DFT results

According to r²SCAN+rVV10, the reaction Cl* + SiMe3* → SiMe3Cl (ligand's removal by a reducing agent's fragment; following SiMe3Cl → SiMe3* + Cl*; the grafted Si is bonded to three Ta of the surface) on bare Ta(110) facet (1.23 nm² simulation cell) has a transition-state interatomic distance of the C–Ta bond broken in the reaction, larger of two values of 3.94 Å and a lower bound on the imaginary frequency of the transition state of 144 cm^-1.